Calculated properties

We ran r²SCAN molecular dynamics on one impact of a neutral 25 eV Ne atom on amorphous SiO2 with 1.4 free OH per nm² (incident along the normal, on a line that passes 0.34 Å from O 0.6 Å below the top and 1.46 Å from Si 1.2 Å below the top, slab at 0 K, depths below the host's highest atom, negative above it) (remark: one trajectory, not a mean; a learned potential made the glass) and found that its depth coordinate of the projectile at time 0.8 fs is -2.17 Å, its depth coordinate of the projectile at time 5.1 fs is -1.53 Å, its depth coordinate of the projectile at time 9.4 fs is -0.88 Å, its depth coordinate of the projectile at time 13.6 fs is -0.41 Å, its depth coordinate of the projectile at time 16.9 fs is -0.24 Å and its depth coordinate of the projectile at time 29.6 fs is -0.04 Å.